Computed values

| compound | space group | system | method | result |
|---|---|---|---|---|
| SrPd$_2$Be$_2$ | I4/mmm | wavelength: 633, thickness: 10 | GGA-PBEsol | average 400–700 nm optical absorption per particle volume for a small spherical nanoparticle in water 28.4 μm² per μm³; average 700–1350 nm optical absorption per particle volume for a small spherical nanoparticle in water 4.6 μm² per μm³; average interband ε$_2$ from 800 to 2500 nm 42.3 |
| BaRhSi | Pnma | - | r²SCAN | average 400–700 nm optical absorption per particle volume for a small spherical nanoparticle in water 19.7 μm² per μm³ |
| LuRh$_3$ | Pm$\bar{3}$m | wavelength: 633, thickness: 10 | GGA-PBEsol | average 400–700 nm optical absorption per particle volume for a small spherical nanoparticle in water 22.3 μm² per μm³; average 700–1350 nm optical absorption per particle volume for a small spherical nanoparticle in water 2.0 μm² per μm³; average interband ε$_2$ from 800 to 2500 nm 64.3 |
| MgRh$_4$Ir$_4$ | I4/mmm | wavelength: 633, thickness: 10 | GGA-PBEsol | average 400–700 nm optical absorption per particle volume for a small spherical nanoparticle in water 8.3 μm² per μm³; average 700–1350 nm optical absorption per particle volume for a small spherical nanoparticle in water 1.9 μm² per μm³; average interband ε$_2$ from 800 to 2500 nm 118.3 |